Calculated properties

formula  functional  result
hexagonal Hf5Ge3(10-11)/tetragonal PbTiO3(210)  r²SCAN+rVV10  shortest distance across the interface 2.01 angstrom; dipole potential step across the interface 0.11 eV
rhombohedral Bi2Te3(0001)/tetragonal SrWO4(001)  r²SCAN+rVV10  ideal work of separation (W_sep) 0.27 J m⁻²; shortest distance across the interface 3.17 angstrom; dipole potential step across the interface -0.18 eV